Computed values

Calculations on a surface O atom (bonded to Si, and to W of the adsorbate; 0.4 Å below the adsorbate-free surface's top heavy atom) beside the adsorbed product of the step O-W(NtBu)2(NMe2)* + H2O → O-W(NtBu)2(OH)* + HNMe2 (earlier: W(NtBu)2(NMe2)2 binds at O-H and loses NMe2 as HNMe2) on (101) surface of α-cristobalite SiO2 with a single-silanol density of 4.9 nm⁻² (coverage 0.61 per nm²) with PBEsol ΔSCF on r2SCAN+rVV10 geometries (remark: its lab check passed, but had no case like this; the product may have lower forms) yield a core-level O 1s binding energy (from the vacuum level of the adsorbate-free surface, calibrated to one measured line) of 537.15 eV and a core-level O 1s binding-energy shift (relative to the substrate's own line) of -0.79 eV.
Calculations on a surface O atom (bonded to H and Hf, and to Ru of the adsorbate; accepting an H bond from O; 0.1 Å above the adsorbate-free surface's top heavy atom) beside the adsorbed product of the step Ru(chd)(CO)3 → Ru(chd)(CO)2* + CO (chd = 1,3-cyclohexadiene) on hydroxylated monoclinic HfO2 (-111) facet with 2.3 terminal OH and 2.3 μ-OH groups per nm² (coverage 0.76 per nm²) with HSE06 ΔSCF on r2SCAN+rVV10 geometries (remark: its lab check passed, but had no case like this; the product may have lower forms) yield a core-level O 1s binding energy (from the vacuum level of the adsorbate-free surface, calibrated to one measured line) of 536.29 eV and a core-level O 1s binding-energy shift (relative to the substrate's own line) of 1.10 eV.
With HSE06 ΔSCF on r2SCAN+rVV10 geometries, we obtain for a surface O atom (bonded to H and Al, and to Al of the adsorbate; donating an H bond to O; 0.2 Å above the adsorbate-free surface's top heavy atom) beside the adsorbed product of the step O-AlEt2* + H2O → O-AlEt(OH)* + C2H6 (earlier: AlEt3 monomer binds at O-H and loses Et as C2H6) on hydroxylated α-Al2O3(0001), with 15.3 bridging OH per nm² (coverage 0.73 per nm²) (remark: its lab check passed, but had no case like this; the product may have lower forms) a core-level O 1s binding energy (from the vacuum level of the adsorbate-free surface, calibrated to one measured line) of 536.15 eV and a core-level O 1s binding-energy shift (relative to the substrate's own line) of 1.99 eV.
With r2SCAN ΔSCF on r2SCAN+rVV10 geometries, we obtain for an O atom (in CO; bonded to C) of reacted W(CO)6 (split into C5O5W (on Ru) and CO (on Ru)) on bare Ru(0001) (coverage 0.99 per nm²) (remark: its lab check passed, but had no case like this; other products may be lower) a core-level O 1s binding energy (from the Fermi level, calibrated to one measured line) of 530.31 eV.
With PBEsol ΔSCF on r2SCAN+rVV10 geometries, we obtain for a surface O atom (bonded to 2 Zr, and to Si of the adsorbate; 0.1 Å above the adsorbate-free surface's top heavy atom) beside reacted SiF4 (split into F3Si (on O and Zr) and F (on Zr)) on clean (-111) face of ZrO2 in the monoclinic phase (coverage 0.75 per nm²) (remark: its lab check passed, but had no case like this; other products may be lower) a core-level O 1s binding energy (from the vacuum level of the adsorbate-free surface, calibrated to one measured line) of 537.07 eV and a core-level O 1s binding-energy shift (relative to the substrate's own line) of 1.74 eV.
Calculations on an O atom (bonded to 2 Hf at 2.11 to 2.27 Å and 2 Zr at 2.19 to 2.23 Å; 2.6 Å from the defect's centre; 4.1 Å into the orthorhombic Hf0.5Zr0.5O2 from the electrode's outer plane that the polarization points away from) at interstitial H (2.2 Å into the orthorhombic Hf0.5Zr0.5O2 from the electrode's outer plane that the polarization points away from) in a stack of TiN(111)–orthorhombic Hf0.5Zr0.5O2–TiN(111) sandwich structure with its oxygen content raised by 5.6 atoms/nm² with PBEsol ΔSCF on r2SCAN geometries (remark: atoms' shifts narrowly missed their lab check; one small model of the interface; the oxide has a head-to-head domain wall; the oxide's binding energies are probably too high) yield a core-level O 1s binding energy (from the Fermi level, calibrated to one measured line) of 531.54 eV.
With r2SCAN ΔSCF on r2SCAN+rVV10 geometries, we obtain for an O atom (bonded to H and C; donating an H bond to O) of intact adsorbed EtCOOH on Mo(110)-(2×1)-O (θ = 1/2, 3-fold hollow sites) (coverage 0.89 per nm²) (remark: its lab check passed, but had no case like this) a core-level O 1s binding energy (from the Fermi level, calibrated to one measured line) of 533.41 eV.
With RPBE ΔSCF on r2SCAN+rVV10 geometries, we obtain for an O atom (in C5MoO5; bonded to C, and to Co of the surface; one of 2 alike) of reacted Mo(CO)6 (split into C5MoO5 (on Co) and CO (on Co)) on bare Co(0001) (coverage 1.19 per nm²) (remark: its lab check passed, but had no case like this; other products may be lower) a core-level O 1s binding energy (from the Fermi level, calibrated to one measured line) of 531.01 eV.
With HSE06 ΔSCF on r2SCAN+rVV10 geometries, we obtain for an O atom (in Cl2HMoO; bonded to Mo) of reacted MoO2Cl2 (split into Cl2HMoO (with H from the slab, on Si) and O (on Si)) on Si(100)-(2×1):H with H–Si–Si–H dimers (coverage 0.85 per nm²) (remark: its lab check passed, but had no case like this; other products may be lower; less sure, as electrons probably drifted into a level that the hole pulls down) a core-level O 1s binding energy (from the vacuum level of the adsorbate-free surface, calibrated to one measured line) of 535.93 eV.
Calculations on an O atom (bonded to O, and to Ir of the surface; one of 2 alike) of intact adsorbed O3 on bare Ir(111) (coverage 0.98 per nm²) with r2SCAN ΔSCF on r2SCAN+rVV10 geometries (remark: at best metastable, as a reacted form is lower) yield a core-level O 1s binding energy (from the Fermi level, calibrated to one measured line) of 530.56 eV.
With HSE06 ΔSCF on r2SCAN+rVV10 geometries, we obtain for a surface O atom (bonded to 4 Zn; 2.6 Å below the surface's top heavy atom; one of 8 alike) of hydroxylated wurtzite ZnO(10-10), with 3.0 terminal OH, 3.0 bridging OH and 3.0 H2O per nm² a core-level O 1s binding energy (from the vacuum level, calibrated to one measured line) of 534.94 eV and a core-level O 1s binding-energy shift (relative to the substrate's own line) of -0.01 eV.